Computed values

LAK on r2SCAN geometries predicts that an In atom (bonded to 4 O; to 5 O without the defect; 3.85 Å from the defect) at an O vacancy (charge +2; the missing O was bonded to 1 In, 1 Ga and 2 Zn; nearest metals Zn at 2.2 Å, In at 2.5 Å, Ga at 2.7 Å, Zn at 3.0 Å and In at 3.5 Å) in amorphous InGaZnO4 generated with a cooling rate of 3 K/ps (remark: such values missed their lab check, which had only other elements; a learned potential made the glass; includes a lasting rearrangement of the glass) has a quadrupole coupling C_Q of ¹¹⁵In of 222 MHz.